First-principles data

r²SCAN+rVV10 gives a substitutional bismuth impurity at the titanium site (Bi_Ti) (site 2 of 2) in ordered Ba0.5Sr0.5TiO3 (R3m, no. 160) (1 out of 8) (remark: doubtful) a M_tot per cell of 0.481 μ_B and a maximum site-projected spin moment of 0.065 μ_B.
GGA-PBEsol predicts that a MnP-type nickel monogermanide(100) slab (thickness t = 10.8 Å) has a density of states within about 0.2 eV of the Fermi energy of 0.463 states/eV per atom.
GLLB-SC gives a CuPt-ordered GaP0.5As0.5(11-20) slab (thickness t = 4.0 Å) a computed min. direct gap of 2.897 eV. Measurements on GaP0.5As0.5 (alloy, F-43m) find a smallest direct gap of 2.04 eV (polycrystal, 1e+17 carriers per cm³, 300 K, electroreflectance).
PBE+D3(BJ) gives a substitutional rhenium impurity at the molybdenum site (Re_Mo) (site 2 of 2) in ordered W0.25Mo0.75S2 (P-6m2, no. 187) (with 8.33% rhenium) (remark: doubtful) a M_tot per cell of 0.500 μ_B and a maximum site-projected spin moment of 0.159 μ_B.
GGA-PBEsol predicts that the (11-20) surface of WSiC2 (R3m) (4.6 Å film) has a nearest-neighbor distance averaged over all atoms of 1.870 angstrom, a z_max − z_min of the slab's atomic positions of 3.270 angstrom and a minimum atomic pair distance r_min of 1.805 angstrom.
r²SCAN predicts that a thin (100)-oriented layer of strontium tin phosphide SrSnP (around 9 Å in thickness, indices relative to the ordered structure's axes, outermost Sn exchanged for Al) has a work function φ of 3.1 eV.
HSE06@PBE gives a zinc telluride(10-10) slab (P6_3mc, no. 186) (thickness t = 7.4 Å) a computed min. direct gap of 2.293 eV. In the lab, bulk ZnTe (cubic, F-43m) shows a band gap of 2.2 eV (298 K).
r²SCAN gives a substitutional arsenic impurity at the nitrogen site (As_N) (next to 6 Ta) in tantalum tungsten nitride TaWN2 (Pmm2, no. 25) (1 out of 12) a lattice parameter a of 2.934 angstrom, a cell parameter along the b axis of 8.888 angstrom, a c of 5.069 angstrom, an average nearest-neighbor distance at the 6-coordinate dopant site of 2.405 angstrom and a relative variation of the volume per atom of 5.255 %.
PET-OMAD-S (machine-learned potential) predicts that an ordered Hf0.5Ti0.5Si2(010) slab (Amm2, no. 38) (thickness t = 3.6 Å) has a surface energy of 2.1 J/m².
rVV10 gives As substituting for S (site 5 of 6) in NbSnS3Se (Cm) (1 in 18) a density of states within about 0.4 eV of the Fermi energy of 0.308 states/eV per atom.
r²SCAN+D3(BJ) predicts that ZrSSe (P6_3mc, no. 186) has a density of states within about 0.4 eV of the Fermi energy of 0.129 states/eV per atom.
GGA-PBE gives Ba2ScTaO6 (Amm2) a lattice parameter a of 8.358 angstrom, a cell parameter along the b axis of 5.859 angstrom and a c of 5.871 angstrom.